Simulation summary

Crystal  Symmetry  Method  Independent-particle electronic dielectric constant  Polarization-dependent absorption edge shift [eV]  Theoretical maximum solar cell efficiency for a film 500 nm thick [%]  Optical absorption coefficient α at 589 nm [per μm]
CuI₂SbSr₂  R3m  r2SCAN+rVV10 with independent particles and HSE06's gap  6.13  0.92  14.4  6.07